PBEsol on r2SCAN geometries run on HfB2 (space group P6/mmm), interstitial Cr (remark: not checked against measurements; may not be converged with the cell's size; it pushes an atom of B off its site) finished: solution energy (against bulk Cr) = 10.21 eV
optB86b-vdW on r2SCAN geometries run on RuSi (space group Pm-3m), Cd on Ru's site, rich limits set by the pure elements or spontaneous vacancies, ignoring other compounds (remark: not checked against measurements; may not be converged with the cell's size) finished: solution energy (Ru-rich, Cd from bulk Cd) = 4.01 eV, solution energy (Si-rich, Cd from bulk Cd) = 3.40 eV
DFT (r2SCAN) run on titanium trialuminide (space group I4/mmm, #139), one Br atom captured by the Al monovacancy, the lowest of the inequivalent Al sites, Br next to 4 Ti and 8 Al, including the vacancy's formation, Br taken from Br2 gas, removed Al referred to the pure element (remark: not checked against measurements) finished: solution energy (without zero-point energy) = 1.98 eV, solution energy (with zero-point energy) = 2.00 eV
PBEsol on r2SCAN geometries run on tantalum nitride (space group P-62m, #189), Ru interstitial defect (Ru_{i}) (remark: not checked against measurements; may not be converged with the cell's size) finished: solution energy (against bulk Ru) = 7.90 eV
RPBE on r2SCAN geometries run on niobium disilicide (space group P6222, #180), Zn interstitial defect (Zn_{i}) (remark: not checked against measurements) finished: solution energy (against bulk Zn) = 3.41 eV
PBEsol on rescaled r2SCAN geometries run on titanium silicon carbide (space group P63/mmc, #194), H interstitial defect (H_{i}), most stable site, H taken from H2 gas (remark: not checked against measurements) finished: solution energy (without zero-point energy) = 0.21 eV, solution energy (with zero-point energy from r2SCAN) = 0.21 eV
DD-PBE0 on r2SCAN geometries run on an extra Ti atom in amorphous LaAlO3, charge 0, mean over cells' lowest sites (remark: not checked against measurements; a learned potential made the glass; charge or spin leaves the guest in some cells) finished: solution energy (against a free Ti atom) = -2.27 eV
RPBE on r2SCAN geometries run on Ti2CN (space group I41/amd), interstitial Os, an ordered alloy (remark: not checked against measurements) finished: solution energy (against bulk Os) = 9.42 eV
r2SCAN+rVV10 run on amorphous Ga2O3, one Ne atom, at one cell's lowest site, centred 2.24 Å from the nearest atom of the undisturbed glass, closest contact Ne to O 2.43 Å (remark: not checked against measurements; a learned potential made the glass) finished: solution energy (from the free gas, negative if bound) = 0.29 eV, zero-point correction to the solution energy = 0.03 eV
DFT (r2SCAN) run on pentatitanium trisilicide (space group P63/mcm, #193), one C atom captured by the Ti monovacancy, the lowest of the inequivalent Ti sites, C next to 5 Ti, including the vacancy's formation, C taken from diamond, removed Ti referred to the pure element (remark: not checked against measurements; a site further from the vacancy may bind it more) finished: solution energy (without zero-point energy) = 2.35 eV
RPBE on r2SCAN geometries run on NbN (space group P-6m2), Bi on N's site, rich limits set by the pure elements or spontaneous vacancies, ignoring other compounds (remark: not checked against measurements) finished: solution energy (Nb-rich, Bi from bulk Bi) = 9.78 eV, solution energy (N-rich, Bi from bulk Bi) = 11.69 eV
r2SCAN on r2SCAN+rVV10 geometries run on borosilicate glass with an atomic ratio B:Si = 4:15 (modeled as Si30B8O72), one HF molecule, at one cell's lowest site, centred 2.7 Å from the nearest atom of the undisturbed glass, closest contact H to O 1.73 Å (remark: not checked against measurements; the glass is a bond-switching model) finished: solution energy (from the free gas, negative if bound) = -0.44 eV
HSE06 on r2SCAN geometries run on an extra Ru atom in amorphous La2Hf2O7, charge -1, Fermi level at mid-gap, mean over cells' lowest sites (remark: not checked against measurements; a learned potential made the glass) finished: solution energy (against a free Ru atom) = -1.14 eV
PBEsol on rescaled r2SCAN geometries run on tungsten mononitride (space group Pm-3m, #221), one Ar atom captured by the W monovacancy, Ar next to 3 W and 7 N, host N displaced off the lattice sites, including the vacancy's formation, Ar taken from Ar gas, removed W referred to the pure element (remark: not checked against measurements) finished: solution energy (without zero-point energy) = 7.73 eV, solution energy (with zero-point energy from r2SCAN) = 7.78 eV
DFT (r2SCAN) run on palladium silicide (space group P-62m, #189), Au interstitial defect (Au_{i}) (remark: not checked against measurements) finished: solution energy (against bulk Au) = 0.68 eV
DFT (r2SCAN) run on trinickel silicide (space group Pm-3m, #221), Ni-site Cu (CuNi), rich limits set by the pure elements or spontaneous vacancies, ignoring other compounds (remark: not checked against measurements) finished: solution energy (Ni-rich, Cu from bulk Cu) = 0.41 eV, solution energy (Si-rich, Cu from bulk Cu) = -0.17 eV
PBEsol on rescaled r2SCAN geometries run on tantalum diboride (space group P6/mmm, #191), one O atom captured by the B monovacancy, O next to 1 B, including the vacancy's formation, O taken from H2O with release of H2, removed B referred to the pure element (remark: not checked against measurements; the real crystal is probably full of vacancies, unlike this ideal one) finished: solution energy (without zero-point energy) = 3.25 eV, solution energy (with zero-point energy from r2SCAN) = 3.06 eV
DFT (r2SCAN) run on tantalum hemicarbide (space group P-3m1, #164), Ta-site Ge (GeTa) (remark: not checked against measurements) finished: solution energy (against bulk Ge and bulk Ta) = 3.53 eV
r2SCAN+rVV10 run on amorphous MgAl2O4, one N2 molecule, at one cell's lowest site, centred 2.54 Å from the nearest atom of the undisturbed glass, closest contact N to Mg 2.45 Å (remark: not checked against measurements; a learned potential made the glass) finished: solution energy (from the free gas, negative if bound) = 0.47 eV, zero-point correction to the solution energy = 0.07 eV
optB86b-vdW on r2SCAN geometries run on vanadium nitride (space group P-6m2, #187), vanadium-site Hf (Hf_{V}), rich limits set by the pure elements or spontaneous vacancies, ignoring other compounds (remark: not checked against measurements) finished: solution energy (V-rich, Hf from bulk Hf) = 0.94 eV, solution energy (N-rich, Hf from bulk Hf) = -1.79 eV
PBEsol on r2SCAN geometries run on Ni2Al3 (space group P-3m1, #164), Ni-site Mn (MnNi), rich limits set by the pure elements or spontaneous vacancies, ignoring other compounds (remark: not checked against measurements) finished: solution energy (Ni-rich, Mn from bulk Mn) = 1.92 eV, solution energy (Al-rich, Mn from bulk Mn) = 0.36 eV
DFT (r2SCAN) run on tantalum disilicide (space group P6222, #180), Si-site K (KSi) (remark: not checked against measurements) finished: solution energy (against bulk K and bulk Si) = 6.73 eV
RPBE on r2SCAN geometries run on Nb4N3 (space group I4/mmm, #139), N-site Sn (SnN), the lowest of the inequivalent sites, rich limits set by the pure elements or spontaneous vacancies, ignoring other compounds (remark: not checked against measurements) finished: solution energy (Nb-rich, Sn from bulk Sn) = 7.14 eV, solution energy (N-rich, Sn from bulk Sn) = 8.97 eV
RPBE on r2SCAN geometries run on hafnium nitride (space group Fm-3m, #225), Hf-site Nb (NbHf), rich limits set by the pure elements or spontaneous vacancies, ignoring other compounds (remark: not checked against measurements) finished: solution energy (Hf-rich, Nb from bulk Nb) = 0.77 eV, solution energy (N-rich, Nb from bulk Nb) = 0.00 eV
RPBE on rescaled r2SCAN geometries run on Mo3Al (space group Pm-3n, #223), one P atom captured by the Mo monovacancy, P next to 11 Mo and 1 Al, one Al atom moved from its own site to a site of Mo, including the vacancy's formation, P taken from PH3 with release of H2, removed Mo referred to the pure element (remark: not checked against measurements) finished: solution energy (without zero-point energy) = 1.03 eV, solution energy (with zero-point energy from r2SCAN) = 0.84 eV
DFT (r2SCAN) run on hafnium (space group P63/mmc, #194), B interstitial defect (B_{i}), most stable site, B next to 6 Hf, B taken from B2H6 with release of H2 (remark: this method missed its lab check on heats of solution) finished: solution energy (without zero-point energy) = -0.53 eV, solution energy (with zero-point energy) = -0.86 eV
r2SCAN+rVV10 on r2SCAN geometries run on Ni atom inserted into amorphous MgAl2O4, charge +1, Fermi level at mid-gap, mean over cells' lowest sites (remark: not checked against measurements; a learned potential made the glass) finished: solution energy (against bulk Ni) = 1.50 eV, solution energy (against a free Ni atom) = -3.35 eV
optB86b-vdW on r2SCAN geometries run on titanium disilicide (space group Cmcm, #63), Ti-site Li (LiTi), rich limits set by the pure elements or spontaneous vacancies, ignoring other compounds (remark: not checked against measurements) finished: solution energy (Ti-rich, Li from bulk Li) = 2.12 eV, solution energy (Si-rich, Li from bulk Li) = 0.42 eV
RPBE on r2SCAN geometries run on an extra Pt atom in amorphous Zr41Si11N48, relaxed from the largest voids, mean over sites (remark: not checked against measurements; a learned potential made the glass) finished: solution energy (against bulk Pt) = -0.45 eV
r2SCAN+rVV10 run on non-crystalline TiSi2O6, one Ne atom, at one cell's lowest site, centred 2.75 Å from the nearest atom of the undisturbed glass, closest contact Ne to O 2.86 Å (remark: not checked against measurements; a learned potential made the glass; bonds of the glass change; counted from a lower form of the glass) finished: solution energy (from the free gas, negative if bound) = -0.15 eV, zero-point correction to the solution energy = 0.01 eV
RPBE on r2SCAN geometries run on tantalum (space group Im-3m, #229), Li interstitial defect (Li_{i}) (remark: not checked against measurements) finished: solution energy (against bulk Li) = 3.97 eV
DFT (r2SCAN) run on MoC (space group P-6m2), Hf on Mo's site (remark: not checked against measurements) finished: solution energy (against bulk Hf and bulk Mo) = 0.47 eV